DFT results

According to ωB97X-D3(BJ), gaseous MoO(Me-amd)2 (name: bis(N,N'-dimethylacetamidinato)oxomolybdenum) has a Mo-O distance of 1.657 Å, a Mo-N distance (center to ligand) of 2.115 Å, a smallest N-Mo-N angle of 62 degrees, a largest N-Mo-N angle of 129 degrees, a smallest N-Mo-O angle of 115 degrees and a largest N-Mo-O angle of 116 degrees.

According to ωB97X-D3(BJ), gaseous MoOClBr⁺ (doublet, cation of: bromochlorooxomolybdenum) has a Mo-O distance of 1.617 Å, a Mo-Cl distance of 2.169 Å, a Mo-Br distance of 2.303 Å, a Br-Mo-Cl angle of 114 degrees, a Br-Mo-O angle of 111 degrees and a Cl-Mo-O angle of 111 degrees.